Calculated properties

[vdW-DF2] YInGa2N4 (Cm, monoclinic): m_e* = 0.10 m0